Li2PdO2 (Immm, No. 71) was studied in r2SCANh, where its formation energy per atom equals -1.52 eV atom⁻¹.
Sr2TlGa (Fm-3m, No. 225) was studied in r²SCAN, where its formation energy per atom equals -0.44 eV atom⁻¹.
B2PS (P-3m1, No. 164) was studied in HSE, where its formation energy per atom equals -0.41 eV atom⁻¹.
Within r2SCAN+rVV10, KCuHg(CN)3 (C2/m, No. 12) is found to have a formation energy per atom of 0.16 eV atom⁻¹.